silver orthosilicate (Ag4SiO4) [P42/n, #86] by r2SCAN -> density 6.65 g/cm³, energy above competing phases -9 meV/atom, cohesive energy 4.17 eV/atom